DFT results

Task: estimate the HISS result for a Si dangling bond (backed by three Si, a centre of the Pb family) with B in place of the Si near the interface of Si4O5N2 layer on Si(001) (0.9 Å into the Si from interface 1) (remark: one site in one model; shallow levels aren't counted).
Answer: stable charge with the Fermi level at the VBM of Si 0.00 e and stable charge with the Fermi level at the CBM of Si -1 e

Q: What does r2SCAN with HSE06 band edges give for boron replacing oxygen in ordered Mg0.5Zn0.5O (Pmc2_1) (an ordered alloy, on the 2a site with 2 Mg + 2 Zn neighbours at a mean 1.98 Å, in the growth that favours it most, with chemical potentials relative to the elements of -2.01 eV for B and -3.28 eV for O) (remark: the host itself is unstable; the chemical potentials are unsure; an unsure finite-size correction; not checked against measurements)?
A: The formation energy with Fermi level at valence band top (charge +4) is -3.30 eV, the formation energy with Fermi level at valence band top (charge +3) is -2.33 eV and the formation energy with Fermi level in mid gap is 3.47 eV.